DFT results

* monoclinic MgZn5S2Te4 [#8]: rMGGAC electron band mass 0.21 mₑ
* monoclinic ordered HfS1.5Se0.5 [#12]: vdW-DF-C09 (remark: doubtful) electron band mass 0.45 mₑ
* monoclinic MgAgGaSe3 [#8]: r²SCAN electron band mass 0.14 mₑ
* rhombohedral Cs2Na2HgAs2 [#166]: mBEEF electron band mass 0.33 mₑ
* K2Mg2SbP [P4mm], 1 + 1 superlattice: HLE17 electron band mass 0.28 mₑ
* monoclinic BaSiS3 [#12]: GGA-PBEsol electron band mass 0.72 mₑ
* tetragonal ordered CsAl0.5Ga0.5F4 [#139]: optB88-vdW electron band mass 0.60 mₑ
* cubic YGaF6 [#225]: GGA-PBEsol electron band mass 0.61 mₑ
* AlIn3SbAs3 [Pm]: HSE electron band mass 0.05 mₑ
* rhombohedral ordered GeS0.25Se0.25Te0.5 [#160]: HSE12s electron band mass 0.24 mₑ
* cubic lithium tetraselenophosphate [#215]: SCAN+rVV10 electron band mass 0.67 mₑ
* cubic Mg3BeSe4 [#215]: GGA-PBEsol electron band mass 0.19 mₑ
* BaSr2ZrSn2O9 [P3m1]: r²SCAN electron band mass 0.35 mₑ
* trigonal Hg2Zn4SeTe5 [#156]: r²SCAN (remark: doubtful: the gap is so narrow that the bands may be inverted) electron band mass 0.06 mₑ
* orthorhombic aluminum orthoniobate [#65]: SCAN+rVV10 electron band mass 0.91 mₑ
* rhombohedral ordered In0.2Al0.8P0.6As0.4 [#160]: GGA-PBEsol electron band mass 0.34 mₑ
* monoclinic Mg4Hg2Se4TeS [#8]: r²SCAN electron band mass 0.15 mₑ
* KF3 [R-3m]: TASK (remark: doubtful) electron band mass 5.11 mₑ
* rhombohedral scandium orthoaluminate [#167]: LDA electron band mass 2.19 mₑ
* orthorhombic aluminum orthoarsenate [#65]: GGA-PBEsol electron band mass 0.30 mₑ
* rhombohedral CsAg2YCl6 [#148]: HSE electron band mass 0.49 mₑ
* monoclinic CsAuClF2 [#12]: GGA-PBEsol (remark: doubtful) electron band mass 5.77 mₑ
* LiNbRhTl [F-43m]: MS-B86bl electron band mass 0.37 mₑ
* hexagonal Sr3BAsO3 [#194]: LMBJ (remark: doubtful) electron band mass 0.66 mₑ